formula; space group; case; theory; remark; result
Ca/Zr co-doped rocksalt Al₀.₇₅Sc₀.₂₅N with 2.08% Ca and 2.08% Zr on the cation sites; -; 0 GPa, Al₃₄Sc₁₂ZrCaN₄₈ quasirandom supercell, single configuration; PBEsol; the same calculation in HSE06 missed its lab check; calculated band gap (counting any defect levels) 1.28 eV
the gas-phase reaction NbCl5 → NbCl4 + Cl; -; -; RPBE//PBE0-D3(BJ); not checked against measurements; reaction enthalpy at 298 K 275.9 kJ/mol
2H-WS₂ (space group P63/mmc) with Br replacing 1.56% of the S atoms (5.7×10²⁰ cm⁻³); -; layered bulk, ordered array of neutral dopants, undoped r2SCAN+rVV10 cell; r2SCAN on r2SCAN+rVV10 geometries; not checked against measurements; change from spin-orbit coupling in the Fermi level's depth in the band (undoped host with as many electrons in rigid bands) -0.004 eV
a-Al₂O₃ with a surface OH coverage of 7.2 per nm²; -; "reaction [C6H5S]* + MoCl5 → Cl* + [C6H5S]MoCl4 at a full inhibitor layer of benzenethiol (bound by PhSH + OH* → C6H5S* + H2O; 2.7 per nm²), less one molecule per cell,, 1.11 nm² of surface per supercell"; HSE06-D3(BJ)//r2SCAN+rVV10; "not checked against measurements; one patch of a glass that a learned potential made; the slab has a lower form"; "reaction energy (from the separated reactants to the adsorbed products) -1.73 eV; reaction energy (from the separated reactants to the separated products) -0.60 eV"
gas-phase reaction InH2(SiH3) → InH(SiH3) + H; -; -; ωB97M-V//PBE0-D3(BJ); not checked against measurements; "bond dissociation enthalpy at 298 K 297.0 kJ/mol; Gibbs energy of reaction at 298 K and 1 bar 267 kJ/mol; Gibbs energy of reaction at 500 K and 1 bar 246 kJ/mol; Gibbs energy of reaction at 700 K and 1 bar 225 kJ/mol"
(In, Y)-codoped w-AlN with In on 4.17% and Y on 4.17% of cation sites; -; cell and ions relaxed to zero stress, one Al₄₄In₂Y₂N₄₈ SQS cell, single ferroelectric domain; PBEsol; not checked against measurements; "piezoelectric constant e33 1.63 C/m²; piezoelectric constant e31 -0.66 C/m²; piezoelectric constant e15 -0.36 C/m²; piezoelectric constant e31,f of a clamped film -1.21 C/m²"
a-SiO₂ with a surface OH coverage of 4.1 per nm²; -; "RuO4 adsorbed on a full inhibitor layer of pivalic acid (bound by tBuCOOH + OH* → C5H9O2* + H2O; 2.8 per nm²), less one molecule per cell,, supercell area 1.45 nm², p_gas = 10 Pa"; transition-state theory on r2SCAN+rVV10; "not checked against measurements; one patch of a glass that a learned potential made; the slab has a lower form; with estimated vibrations"; log10 of the equilibrium fractional coverage by the intact molecule, ignoring reactions (250 °C) -6.8
vacant O site in a stack of non-crystalline Al₂O₃ between Pt(111) contacts; -; d = 2.2 Å from the electrode's outermost plane, interface 2, 2 Al + 1 Pt coordination, 9.9×10¹³ cm^-2; LAK; "one site in one model; another form of the defect shifts it differently; run without spin; only its sign was checked against measurements"; shift of the electron barrier (positive if the effective work function rises) -0.52 eV
IGZO; P2/m, No. 10; Zn_Ga–Zn_Ga complex, ordered cations, ground-state configuration in each charge state; HSEsol; "the supercell may bias an open shell's anisotropy; not checked against measurements"; "slope of the formation energy with tensile biaxial strain in the (001) plane (charge -1, Fermi level at the valence band top) -117 meV/%; slope of the formation energy with tensile strain under uniaxial stress along [100] (charge -1, Fermi level at the valence band top) -8 meV/%"
P on S's site in free-standing monolayer SnS (puckered); -; -; rev-vdW-DF2; not checked against measurements; formation energy when neutral (from black P and α-S) 1.89 eV
the gas-phase protolysis AlH(CH3)2 + H2O2 → Al(CH3)2(OOH) + H2; -; -; transition-state theory with Eckart tunneling on PW6B95-D3(BJ)//ωB97X-D3(BJ); "the same calculation in ωB97M-V missed its lab check on rates; overstated, as the saddle lies below the reactants"; "log10 of the rate constant in cm³ molecule⁻¹ s⁻¹ (100 °C, high-pressure limit) -11.5; log10 of the rate constant in cm³ molecule⁻¹ s⁻¹ (200 °C, high-pressure limit) -12.0; log10 of the rate constant in cm³ molecule⁻¹ s⁻¹ (300 °C, high-pressure limit) -12.3; log10 of the rate constant in cm³ molecule⁻¹ s⁻¹ (400 °C, high-pressure limit) -12.5"
a shorted capacitor of polar (Pca21) ZrO2 (001) between Mo(110) electrodes; -; 8 cation planes thick, bcc Mo strained to fit the film, abrupt single-domain model, polarization counted from cubic fluorite; r2SCAN+rVV10; "this method missed its lab check; includes any change in the interface's bonding"; "change in the electron barrier on polarization switching (pointing away from the electrode minus toward it) 0.20 eV; change in the electron barrier on polarization switching (pointing away from the electrode minus toward it, scaled to a thick film) 0.20 eV; effective screening length 0.017 Å"
gaseous SFBr; -; name: bromofluorosulfur; ωB97M-V without VV10//ωB97X-D3(BJ); -; dipole moment 0.86 D
carbon; Fd3̄m, No. 227; point defect Znᵢ, electrically neutral; HSE06 (partly with r2SCAN force constants) + T-matrix and Boltzmann transport; "the same calculation in r2SCAN missed its lab check; from a small supercell, whose images affect the defect strongly"; "lattice thermal conductivity at 300 K (1e17 defects/cm³) 2580 W/(m K); lattice thermal conductivity at 300 K (1e18 defects/cm³) 2320 W/(m K); lattice thermal conductivity at 300 K (1e19 defects/cm³) 1400 W/(m K); lattice thermal conductivity at 300 K (1e20 defects/cm³) 462 W/(m K)"
tetragonal Nb₅Ge₃; -; r2SCAN lattice parameters and atomic positions; LAK; -; "product ρλ of resistivity and mean free path (constant mean free path, along a) 21.2 ×10⁻¹⁶ Ω m²; product ρλ of resistivity and mean free path (constant mean free path, along c) 28.2 ×10⁻¹⁶ Ω m²; product ρλ of resistivity and mean free path (constant mean free path, from the conductivity's mean over directions) 23.1 ×10⁻¹⁶ Ω m²"
bilayer-stepped 4H-SiC(0001̄), otherwise H-saturated; -; reaction Br* + H* → HBr(g) (recombinative desorption) at two neighbouring atoms of a step's edge (Si-Br and Si-H), slab model with a 2.62 nm² lateral cell; r2SCAN+rVV10; not checked against measurements; reaction energy (to the adsorbed products, before desorption) 3.86 eV